K₄Ac₃NpTe₈ in R3̄m
functional: r2SCAN+rVV10
size of the spin moment per neptunium atom with spin-orbit interaction included: 3.75 μB
net spin moment μ_S from a spin-orbit calculation: 3.88 μB per formula unit

Sc2CoCuSn2 in P3m1
functional: r²SCAN
size of the spin moment per cobalt atom with spin-orbit interaction included: 1.53 μB

Ti4NbTe8 in C2/m
functional: r2SCAN+rVV10
size of the spin moment per niobium atom with spin-orbit interaction included: 0.93 μB
net spin moment μ_S from a spin-orbit calculation: 2.96 μB per formula unit

C15 CaIr2 in Fd-3m
functional: r²SCAN
size of the spin moment per iridium atom with spin-orbit interaction included: 0.10 μB
net spin moment μ_S from a spin-orbit calculation: 0.19 μB per formula unit